* La2NiAg (R3m, rhombohedral): PET-OMat-S (machine-learned potential) bulk modulus B0 44 GPa